When BHOC(CH3)(CHC(CH3)(O))* → acac* + BH* on Ir(211) (acac: acetylacetonate) is calculated with harmonic transition-state theory on r2SCAN+rVV10//rev-vdW-DF2 (remark: the same calculation in rev-vdW-DF2 missed its lab check on barriers), the log10 of the forward rate constant in s⁻¹ (200 °C) is 4.6, the log10 of the forward rate constant in s⁻¹ (300 °C) is 6.0, the log10 of the forward rate constant in s⁻¹ (400 °C) is 7.0 and the log10 of the backward rate constant in s⁻¹ (300 °C, per site at unit coverages) is 0.6. When the breakup of surface-bound Ti(CH3C(CH2)CH3)(CH3)Cl2 into Ti(CH3)Cl2 and CH3C(CH2)CH3 adsorbates on aluminum-terminated gamma-TiAl(110) is calculated with harmonic transition-state theory on rev-vdW-DF2 (remark: this method missed its lab check on barriers; no saddle, as the path falls straight to the products), the log10 of the forward rate constant in s⁻¹ (200 °C) is 12.5, the log10 of the forward rate constant in s⁻¹ (300 °C) is 13.0, the log10 of the forward rate constant in s⁻¹ (400 °C) is 13.1 and the log10 of the backward rate constant in s⁻¹ (300 °C, per site at unit coverages) is 10.5. When the reaction MoCp(CO)2(NO)* → MoCp(CO)(NO)* + CO* on Mo(110) precovered with 11.4 H per nm² (in-plane cell area 1.75 nm²) is calculated with harmonic transition-state theory on optB88-vdW//rev-vdW-DF2 (remark: the same calculation in rev-vdW-DF2 missed its lab check on clean surfaces' barriers; an adsorbed state may be short-lived; the barrier may be too high, as the path starts above the reactants' lowest state; may be too fast, as any rise to the separated fragments isn't counted), the log10 of the forward rate constant in s⁻¹ (200 °C) is 0.9, the log10 of the forward rate constant in s⁻¹ (300 °C) is 3.0 and the log10 of the forward rate constant in s⁻¹ (400 °C) is 4.5. When the cleavage of the Al–CH3CH(CH2)CH3 bond in Al(CH3CH(CH2)CH3)(acac)* to form Al(acac)* and CH3CH(CH2)CH3* on Al/Rh-terminated RhAl(110) (acac: acetylacetonate) is calculated with harmonic transition-state theory on optB88-vdW//rev-vdW-DF2 (remark: the same calculation in rev-vdW-DF2 missed its lab check on barriers), the log10 of the forward rate constant in s⁻¹ (200 °C) is 4.2, the log10 of the forward rate constant in s⁻¹ (300 °C) is 6.1, the log10 of the forward rate constant in s⁻¹ (400 °C) is 7.4 and the log10 of the backward rate constant in s⁻¹ (300 °C, per site at unit coverages) is 6.3. We ran harmonic transition-state theory on optB88-vdW//rev-vdW-DF2 on *NH2 + *O → *NH + *OH on Ru(10-15) (remark: the same calculation in rev-vdW-DF2 missed its lab check on barriers) and found that its log10 of the forward rate constant in s⁻¹ (200 °C, per site at unit coverages) is -2.0, its log10 of the forward rate constant in s⁻¹ (300 °C, per site at unit coverages) is 0.5, its log10 of the forward rate constant in s⁻¹ (400 °C, per site at unit coverages) is 2.3 and its log10 of the backward rate constant in s⁻¹ (300 °C, per site at unit coverages) is 3.6. When the reaction SiCl* → Cl* + Si* on Si/Ti-terminated Ti5Si3(0001) is calculated with harmonic transition-state theory on r2SCAN+rVV10//rev-vdW-DF2 (remark: the same calculation in rev-vdW-DF2 missed its lab check on barriers; run without spin, with rev-vdW-DF2's change with spin added; the program warned about an electronic state; the barrier may be too low, as DFT didn't follow the whole path), the log10 of the forward rate constant in s⁻¹ (200 °C) is 11.6, the log10 of the forward rate constant in s⁻¹ (300 °C) is 11.8, the log10 of the forward rate constant in s⁻¹ (400 °C) is 11.9 and the log10 of the backward rate constant in s⁻¹ (300 °C, per site at unit coverages) is -1.4. When the elementary step CH3C(CH)NH2* + * → CH3C(C)NH2* + H* on Rh(111) is calculated with harmonic transition-state theory on optB88-vdW//rev-vdW-DF2 (remark: the same calculation in rev-vdW-DF2 missed its lab check on barriers), the log10 of the forward rate constant in s⁻¹ (200 °C) is 9.2, the log10 of the forward rate constant in s⁻¹ (300 °C) is 9.9, the log10 of the forward rate constant in s⁻¹ (400 °C) is 10.4 and the log10 of the backward rate constant in s⁻¹ (300 °C, per site at unit coverages) is 8.1. When the step from NH3* + O* to NH2* + OH* on the C49-TiSi2(021) slab terminated by silicon (axes chosen so that b > c > a) is calculated with harmonic transition-state theory on RPBE//rev-vdW-DF2, the log10 of the forward rate constant in s⁻¹ (200 °C, per site at unit coverages) is 10.9, the log10 of the forward rate constant in s⁻¹ (300 °C, per site at unit coverages) is 11.2, the log10 of the forward rate constant in s⁻¹ (400 °C, per site at unit coverages) is 11.4 and the log10 of the backward rate constant in s⁻¹ (300 °C, per site at unit coverages) is 5.9.